Simulation summary

non-crystalline SiO2 with 4.1 F atoms per square nanometre, ligand transfer F* + HCl → Cl* + HF, which hands Cl to a top Si atom (originally bonded to 3 O and 1 F), 1.45 nm² cell | transition-state theory on r2SCAN+rVV10 (remark: this method missed its lab check on barriers; one patch of a glass that a learned potential made) | log10 of the pseudo-first-order rate constant in s⁻¹ per free site, from the gas at 1 Torr and 150 °C -16.0 | log10 of the pseudo-first-order rate constant in s⁻¹ per free site, from the gas at 1 Torr and 250 °C -12.4 | log10 of the pseudo-first-order rate constant in s⁻¹ per free site, from the gas at 1 Torr and 350 °C -9.9 | log10 of the rate constant (s⁻¹) from the adsorbed state at 150 °C -9.7 | log10 of the rate constant (s⁻¹) from the adsorbed state at 250 °C -5.6 | log10 of the rate constant (s⁻¹) from the adsorbed state at 350 °C -2.8
2×1 reconstruction of the clean Si(001) surface, reaction Si2H6(g) → Si2H5* + H* (dissociative adsorption) at the two atoms of one dimer (bare Si and bare Si), 2.36 nm² cell | transition-state theory on r2SCAN+rVV10 (remark: this method missed its lab check on barriers) | lg(r/s⁻¹) per free surface site, gas → TS, 1 Torr, 400 °C 4.1 | lg(r/s⁻¹) per free surface site, gas → TS, 1 Torr, 600 °C 3.5 | lg(r/s⁻¹) per free surface site, gas → TS, 1 Torr, 800 °C 3.1 | lg(r/s⁻¹) per free surface site, gas → TS, 1 Torr, 1000 °C 2.9 | log10 of the rate constant in s⁻¹ from the adsorbed state at 400 °C 10.5 | log10 of the rate constant in s⁻¹ from the adsorbed state at 600 °C 10.8
AlN(10-10) with Al-NH2 and N-H surface groups, one on each top Al and N atom, reaction N-AlEt2* + NH3 → N-AlEt(NH2)* + C2H6 (co-reactant's ligand exchange; following N-H* + AlEt3 → N-AlEt2* + C2H6; the grafted Al is bonded to one N and one NH2 of the surface), 0.93 nm² cell | transition-state theory on r2SCAN+rVV10 (remark: this method missed its lab check on barriers; a higher saddle may lie on the way) | lg(r/s⁻¹) per free surface site, gas → TS, 1 Torr, 100 °C -10.1 | lg(r/s⁻¹) per free surface site, gas → TS, 1 Torr, 200 °C -7.5 | lg(r/s⁻¹) per free surface site, gas → TS, 1 Torr, 300 °C -5.8 | lg(r/s⁻¹) per free surface site, gas → TS, 1 Torr, 400 °C -4.6 | log10 of the rate constant in s⁻¹ from the adsorbed state at 100 °C -5.1 | log10 of the rate constant in s⁻¹ from the adsorbed state at 200 °C -1.5
Si0.5Ge0.5(100)-(2×1) with its dimer atoms each bearing one H, etch step (*Ge)(*GeH)(*Si)SiH + Cl2(g) → (*Ge)(*Si)SiHCl + *GeHCl (Cl2 breaking the Si-Ge dimer bond), at a site where one Si atom starts bonded to H at 1.49, Si at 2.36, Ge at 2.40, Ge at 2.45 Å, 1.22 nm² cell | transition-state theory on rev-vdW-DF2//r2SCAN+rVV10 (remark: r2SCAN+rVV10 missed its lab check on barriers; a lower path may exist; one random arrangement of the alloy) | log10 of the pseudo-first-order rate constant in s⁻¹ per free site, from the gas at 1 Torr and 25 °C 3.5 | log10 of the pseudo-first-order rate constant in s⁻¹ per free site, from the gas at 1 Torr and 250 °C 3.3 | log10 of the pseudo-first-order rate constant in s⁻¹ per free site, from the gas at 1 Torr and 600 °C 3.3 | log10 of the rate constant (s⁻¹) from the adsorbed state at 25 °C 9.3 | log10 of the rate constant (s⁻¹) from the adsorbed state at 250 °C 10.6 | log10 of the rate constant (s⁻¹) from the adsorbed state at 600 °C 11.4